Sc₃LuS₄F₄ in I4mm, tetragonal, +2.25% (110) biaxial strain by r2SCAN+SOC -> calculated band gap Eg 1.0 eV